DFT results

| formula | space group | system | theory | remark | result | measured |
|---|---|---|---|---|---|---|
| MgHg₂Zn₃Te₆ | Pmm2 | at 2 GPa | evGW0@r2SCAN | - | computed smallest direct gap 1.698 eV | - |
| 4H-silicon carbide | - | +4.5% shear strain between [1-100] and [11-20] | HSE06 | - | computed smallest direct gap 4.203 eV; hole mass (harmonic mean over directions) 0.630 m_e; energy relative to the unstrained cell 13.49 meV/atom; shear stress 9.354 GPa | unstrained SiC (4H, P63mc): hole mass 1 m_e (300 K); unstrained SiC (cubic, F-43m): smallest direct gap 6.0 eV (300 K) |
| Ba₂SrTa₂O₈ | R3̄m | on the lattice of Ba2SrV2O8 | SOGGA | - | computed smallest direct gap 4.504 eV | - |
| InB₃AsSb₃ | Amm2 | - | Hartree-Fock | doubtful | computed smallest direct gap 6.098 eV | - |
| β-tetrathiafulvalene (C₆H₄S₄) | - | - | rVV10 | - | computed smallest direct gap 1.575 eV | - |
| K₃NaNb₄O₁₂ | Im3̄m | - | HSE06 | - | computed smallest direct gap 2.873 eV | - |
| InGaB₄As₆ | Cm | -2% uniaxial strain along [001] | TASK | - | computed smallest direct gap 1.047 eV | - |
| antifluorite magnesium germanide | Fm3̄m | - | SCAN | - | computed smallest direct gap 1.552 eV | smallest direct gap 1.64 eV |